r2SCAN molecular dynamics predicts that the recoil ejection of F from the surface of GaN(0001) with an F to top-Ga ratio of 3:4 (6.17 eV F recoil perpendicular to and away from the surface, site 0.50 Å below the outermost atom, 2 F–Ga surface bonds, cell area 1.05 nm², 0 K, one run) has a normal kinetic energy of the F atom at 6.99 fs of 5.20 eV, a normal kinetic energy of the F atom at 14.96 fs of 3.63 eV, a normal kinetic energy of the F atom at 22.93 fs of 2.51 eV, a normal kinetic energy of the F atom at 34.74 fs of 1.55 eV and a normal kinetic energy of the F atom at 49.34 fs of 1.09 eV. r2SCAN predicts that hexagonal palladium silicide Pd2Si [P-62m] (Fe2P prototype, [0001] tensile loading, all other stresses zero) (remark: past the first instability in r2SCAN) has an interatomic distance of the most elongated Pd-Si neighbor pair at 42.5% strain in tension of 2.932 angstrom, an interatomic distance of the most elongated Pd-Si neighbor pair at 45% strain in tension of 2.968 angstrom, an interatomic distance of the most elongated Pd-Si neighbor pair at 47.5% strain in tension of 3.003 angstrom and an interatomic distance of the most elongated Pd-Si neighbor pair at 50% strain in tension of 3.040 angstrom. G0W0@ωB97X-D3(BJ)//ωB97X-D3(BJ) predicts that gaseous MgEt(NH2) (name: amido(ethyl)magnesium) (remark: not checked against measurements) has a binding energy of occupied level 2 counted down from the HOMO, degenerate levels counted once of 8.9 eV, a binding energy of occupied level 3 counted down from the HOMO, degenerate levels counted once of 12.1 eV, a binding energy of occupied level 4 counted down from the HOMO, degenerate levels counted once of 12.4 eV, a binding energy of occupied level 5 counted down from the HOMO, degenerate levels counted once of 12.4 eV, a binding energy of occupied level 6 counted down from the HOMO, degenerate levels counted once of 14.2 eV and a binding energy of occupied level 7 counted down from the HOMO, degenerate levels counted once of 14.8 eV. TASK on r2SCAN geometries gives CdTe (F-43m) with I on 6.25% of the Te sites (9.0×10²⁰ cm⁻³) (periodic array of neutral dopants, at the undoped r2SCAN+rVV10 lattice, no spin-orbit coupling) (remark: not checked against measurements) a Fermi level position above the conduction band edge of the undoped host in the rigid-band approximation (RBA) at the same electron count of 1.025 eV and a DOS at the Fermi level in the rigid-band approximation (undoped host, same electron density) of 5.3e+21 per eV per cm³. r2SCAN+rVV10 predicts that the reaction Si-O + NH3 → Si-NH2 + H-O of one molecule with one Si-O bond in Hf2Si2O5N2 in non-crystalline form (at one 1.61 Å bond picked for a low product, with the attacked Si bonded to 3 O and 1 N, and the leaving O to 1 Si and 1 Hf at an angle of 97° to the bond) (remark: not checked against measurements; a learned potential made the glass; other bonds change too; the search is unsure in glasses with a metal) has an E(pre-reaction complex) − E(empty glass) − E(free molecule) of -0.28 eV. r2SCAN predicts that an O atom (bonded to 3 In; 2.93 Å from the defect) at an O vacancy (charge 0; the missing O was bonded to 2 In and 1 Ga; nearest metals Ga at 1.6 Å, In at 2.0 Å, In at 2.6 Å, In at 3.1 Å and In at 3.4 Å) in amorphous In-Ga oxide (In:Ga = 2:1) (remark: such values missed their lab check; a learned potential made the glass) has an oxygen-17 quadrupolar coupling C_Q of 3.80 MHz and a quadrupole asymmetry parameter η of 0.18. PBE0-D3(BJ) on r2SCAN+rVV10 geometries predicts that the reaction Ge-Se + HF → Ge-F + H-Se of one molecule with one Ge-Se bond in GeSe in non-crystalline form (one Ge–Se–Ge linkage of 113° picked for low TS energy, reacting bond 2.37 Å, with 2 Se and 2 Ge on the attacked Ge and 2 Ge on the leaving Se) (remark: a learned potential made the glass; the attacked bond doesn't fully break) has a theoretical band gap E_g of the simulation cell (Γ point, product) of 1.98 eV. r2SCAN gives an In atom (bonded to 7 O; to 6 O without the defect; 3.79 Å from the defect) at an O vacancy holding one H (charge -1; as H on metal; the missing O was bonded to 1 In and 2 Ga; nearest metals Ga at 1.6 Å, In at 1.7 Å, Ga at 2.1 Å, Ga at 3.2 Å and Ga at 3.8 Å) in non-crystalline In-Ga oxide of metal composition In:Ga = 1:2 (remark: such values missed their lab check, which had only other elements; a learned potential made the glass; metals trap two of the electrons, and in HSE06 such forms are almost never as stable as charge +1) a ¹¹⁵In C_Q of 233 MHz and a quadrupole asymmetry parameter η of 0.02. RPBE on rescaled r2SCAN geometries predicts that a free-standing 0.76 nm diameter [100] nanowire of cubic hafnium nitride HfN [Fm-3m] (18 atoms per unit cell, composition Hf9N9) (remark: this method missed its lab check on elements' work functions) has a WF of 2.47 eV. HSE06-D3(BJ)//r2SCAN+rVV10 with a CCSD(T) cluster correction predicts that the etch step (*O)SiF3 + H2O(g) → *OH + SiF3(OH)(g) (H2O breaking the last Si-O back bond; once the site has reacted with 3 HF) on bare α-quartz SiO2(0001), closed by siloxane bridges (1.44 nm² cell) (remark: r2SCAN+rVV10 missed its lab check on barriers) has an E_a (from the adsorbed state) of 1.51 eV, a transition state energy E_TS referenced to the free reactants of 0.96 eV and an activation energy of the reverse reaction starting from the adsorbed products of 1.35 eV. HSE06-D3(BJ)//r2SCAN+rVV10 with a ωB97M-V cluster correction predicts that the reaction BH3(g) → BH2* + H* (dissociative adsorption) at the two atoms of one dimer (bare Si and bare Si) on otherwise Cl-passivated Si(001)-2×1 surface (2.36 nm² surface cell) (remark: r2SCAN+rVV10 missed its lab check on barriers; a higher saddle may lie on the way; the saddle covers only a later part of the step; the saddle covers only part of the step) has an E_a,rev of 0.10 eV. r2SCAN ΔSCF on r2SCAN+rVV10 geometries gives an O atom (bonded to C and Ti; one of 2 alike) of intact adsorbed Ti(OiPr)4 on hydroxylated m-HfO2(-111) with terminal and bridging OH coverages of 2.3 and 2.3 nm⁻² (θ = 0.57 nm⁻²) (remark: not checked against measurements) a ΔE_B(O 1s) relative to O bonded to C and Ti in the free TTIP molecule of -0.32 eV, an initial-state part of the O 1s shift (relative to O bonded to C and Ti in gaseous Ti(OiPr)4) of 0.67 eV and a final-state (screening) part of the O 1s shift (relative to O bonded to C and Ti in gaseous Ti(OiPr)4) of -0.99 eV. HSE06 at r2SCAN's lattice predicts that Cl_O in monoclinic ZrO2 [P21/c] (charge state 0, 3-fold coordinated O site, C1 symmetry) has a mean separation of the defect's chlorine atom from 2 neighbouring zirconium atoms of 2.432 angstrom. r2SCAN molecular dynamics gives the recoil ejection of InCl from the surface of OH-bearing amorphous InGaZnO4 in reconstructed form, with OH exchanged for Cl at 3.4 per nm² (14.02 eV recoil of InCl as a whole along the outward surface normal, 4 In-O bonds to the surface, In 1.89 Å below the highest atom, 1.16 nm² cell, 0 K, single trajectory, departing fragment = kicked atoms plus any ligands still attached, minus any atoms that broke away) (remark: a learned potential made the glass) a retarding force on the leaving fragment at 122.8 fs of 2.42 eV/Å, a retarding force on the leaving fragment at 157.3 fs of -0.11 eV/Å and a retarding force on the leaving fragment at 196.3 fs of 0.26 eV/Å. HSE06-D3(BJ)//r2SCAN+rVV10 predicts that the reaction SiHCl2* → SiHCl* + Cl* (decomposition of an adsorbed fragment; the group's Cl moves to a surface Ge atom that is bonded to its site, and its Si atom bonds to a surface Ge atom that is bonded to its site) at neighbouring atoms of two dimers in one row (Ge-SiHCl2 and Ge-H) on otherwise clean Ge(001)-2×1 (2.56 nm² cell) (remark: not checked against measurements; the reference surface relaxed to a lower form) has a ΔE_r to the product at the lowest-energy site found of 0.19 eV. RPBE on rescaled r2SCAN geometries predicts that a free-standing 1.17 nm thick (110) film of cubic Nb [Im-3m] (5 atomic layers thick, top surface covered by an ordered fluorine overlayer at 6.4 atoms nm⁻²) has a Fermi-level DOS normalized per conductor atom of 1.41 states/(eV atom).